DFT results

Task: estimate the LAK with a full core hole on r2SCAN geometries result for an O atom (of a hydroxyl; neighbours Zn at 1.99 Å (which has 4 O), Zn at 2.04 Å (4 O), Zn at 2.10 Å (5 O); H at 0.966 Å; 0.97 Å from the defect) at interstitial H (charge +1; as a hydroxyl; nearest metals Zn at 2.3 Å, Zn at 2.4 Å, Zn at 2.4 Å, Zn at 2.5 Å and Zn at 2.9 Å) in amorphous oxide of In and Zn in the atomic ratio 1:5 (1 eV line broadening, absolute energy scale set by the measured peak of ZnO) (remark: such values missed their lab check; a learned potential made the glass; includes a lasting rearrangement of the glass).
Answer: oxygen K-edge photoabsorption onset (defined by σ reaching 0.25 Mb) 533.25 eV, normalized first moment of the O K-edge XAS spectrum over 528–548 eV 539.53 eV, O K-edge XAS peak position (1st of 5 peaks) 535.4 eV, O K-edge NEXAFS peak energy (2nd peak out of 5) 538.7 eV, O K-edge absorption peak energy (3rd of 5 peaks) 540.2 eV and oxygen K-edge absorption peak energy (4th of 5 peaks) 543.1 eV